{"formula": "CH3 adsorbed on Ru(10-15) precovered with 1.8 PhEt per nm²", "case": "1.69 nm² cell, PhEt: ethylbenzene", "xc": "r2SCAN+rVV10//rev-vdW-DF2", "remark": "the same calculation in rev-vdW-DF2 missed its lab check on clean surfaces; the clean surface's cell may differ in width", "ΔE_ads relative to the clean surface (positive = weaker adsorption) [eV]": 0.17}
{"formula": "quartz (silicon dioxide)", "sg": "P3_221", "case": "sodium–carbon defect pair (Na_i–C_Si), charge 0, spin 1/2, about C1 symmetry, nucleus: Na with 6 O at 2.10 to 2.77 Å, part of the defect, 2.91 Å from the atom with the most spin", "xc": "DD-PBE0 on HSE06 geometries", "remark": "the isotropic part lacks core polarization", "a_iso(²³Na) [MHz]": 7.91, "²³Na dipolar hyperfine coupling T (A∥ = a_iso + 2T) [MHz]": 0.81}